Computed values

Ba23AgW7TcO48 (F-43m, cubic)
functional: HSEsol
calculated Eg (with SOC): 1.82 eV
ρ: 6.75 g/cm³
energy above the lowest-energy combination of other phases: 108 meV per atom